1. product complex of the gas-phase ligand exchange NiH(tmeda)Cl + SiH4 → NiH2(tmeda) + SiH3Cl, triplet; tmeda: tetramethylethylenediamine: ωB97X-V Si-Cl distance (bond that the reaction forms) 2.17 Å, Si-Cl Mayer bond order (bond that the reaction forms) 0.96
2. vapor-phase conversion of RuCl4 and SiH2I2 into RuCl3I and SiH2ClI by exchange of ligands: ωB97X-D3(BJ) Si-Cl distance (new bond in the second product) 2.04 Å, Si-Cl Mayer bond order (new bond in the second product) 1.18, Hirshfeld charge on the Si in the second product 0.30 e
3. oxidative addition reaction IrCl(CO)3 + SiH2Cl2 → Ir(SiH2Cl)Cl2(CO)3 in the gas phase: ωB97X-D3(BJ) Si-Cl distance (broken bond, in the product) 2.98 Å, Si-Cl Mayer bond order (broken bond, in the product) 0.14, Ir-Si distance (new bond in the product) 2.38 Å, Ir-Si Mayer bond order (new bond in the product) 0.74, Ir-Cl distance (new bond in the product) 2.36 Å, Ir-Cl Mayer bond order (new bond in the product) 0.72
4. entrance-channel complex of the gas-phase ScCl3 + Si2Cl6 → Sc(SiCl3)Cl2 + SiCl4 silylation, singlet: ωB97X-D3(BJ) Si-Cl distance (bond that the reaction forms) 3.53 Å, Si-Cl Mayer bond order (bond that the reaction forms) 0.04